crystal & space group & method & result \\
\hline
Ti$_{2}$HfO$_{6}$ & Pbcn, orthorhombic & r2SCAN+rVV10 & shear modulus 90 GPa; Young's modulus E 236 GPa \\
Tl2CdGeTe4 & I-42m & the study of doping limits (r2SCAN, against HSE06's band edges) & n-type pinning energy below the CBM 0.21 eV \\